a-InGaZnO$_{4}$, O atom (bonded to 2 In and 1 Ga; 1.51 Å from the defect) at an O vacancy holding two H (charge +2; as one H on metal and a hydroxyl; the missing O was bonded to 2 In and 1 Zn; nearest metals In at 2.0 Å, In at 2.3 Å, Zn at 2.7 Å, Ga at 3.4 Å and Ga at 3.6 Å) by r2SCAN (remark: such values missed their lab check; a learned potential made the glass; the structure isn't a minimum in HSE06) -> quadrupole coupling C_Q of ¹⁷O -3.01 MHz, field-gradient asymmetry η 0.66
amorphous mixed oxide of indium, gallium and zinc in the atomic proportions 5:1:6, O atom (bonded to 1 In and 3 Zn; 3.67 Å from the defect) at interstitial H (charge +1; as a hydroxyl; nearest metals Zn at 2.5 Å, Zn at 2.6 Å, In at 2.6 Å, In at 2.6 Å and In at 2.8 Å) by r2SCAN (remark: such values missed their lab check; a learned potential made the glass) -> quadrupole coupling C_Q of ¹⁷O -3.75 MHz, field-gradient asymmetry η 0.54